Computed values

AgCu (Pm-3m); LAK (remark: doubtful); avg. Fermi velocity v<sub>F</sub>: 10.91 10⁵ m/s
Ca<sub>2</sub>AgCd (P4/mmm); r2SCAN (remark: doubtful); avg. Fermi velocity v<sub>F</sub>: 5.721 10⁵ m/s
ZrRhAuZn (I-4m2); PBEsol; avg. Fermi velocity v<sub>F</sub>: 1.903 10⁵ m/s; Hill-averaged shear modulus G<sub>H</sub>: 44.07 GPa; E<sub>Hill</sub>: 122.0 GPa; elastic tensor component C<sub>11</sub>: 195.5 GPa; elastic tensor component C<sub>12</sub>: 177.1 GPa; elastic tensor component C<sub>13</sub>: 142.3 GPa
Cd3Cu (Pmm2), on the lattice of Ag3Cu; PBEsol (remark: doubtful); avg. Fermi velocity v<sub>F</sub>: 13.01 10⁵ m/s
PtPd<sub>2</sub>Cd (P4/mmm); vdW-DF3-opt2 (remark: doubtful); avg. Fermi velocity v<sub>F</sub>: 3.579 10⁵ m/s
MgLaGa<sub>2</sub> (P4/mmm); optPBE-vdW (remark: doubtful); avg. Fermi velocity v<sub>F</sub>: 5.314 10⁵ m/s
Ba<sub>3</sub>Y (P4/mmm); LDA (remark: doubtful); avg. Fermi velocity v<sub>F</sub>: 2.489 10⁵ m/s
IrPt<sub>3</sub> (P4/mmm); N12-SX; avg. Fermi velocity v<sub>F</sub>: 5.699 10⁵ m/s
InGaTe2 (P4/mmm), at 3 GPa; AM05 (remark: doubtful); avg. Fermi velocity v<sub>F</sub>: 8.175 10⁵ m/s
La<sub>2</sub>ScCu (P4mm); SCAN; avg. Fermi velocity v<sub>F</sub>: 2.787 10⁵ m/s
LaTiNi<sub>2</sub> (Amm2), in the unit cell of LaScNi<sub>2</sub>; optB86b-vdW; avg. Fermi velocity v<sub>F</sub>: 2.311 10⁵ m/s
Hf<sub>2</sub>MoFe (Fm-3m); LDA (remark: doubtful); avg. Fermi velocity v<sub>F</sub>: 3.968 10⁵ m/s